DFT results

RPBE gives diffusion of Nb along the Σ11 (113)[1-10] symmetric tilt GB in fcc Ir (remark: the same calculation in r2SCAN missed its lab check) an energy of Nb in the substitutional position above its ground-state configuration there of 0.00 eV and a ΔE(Nb_Ir–V_Ir) vs. the lowest-energy Nb configuration there of 1.20 eV.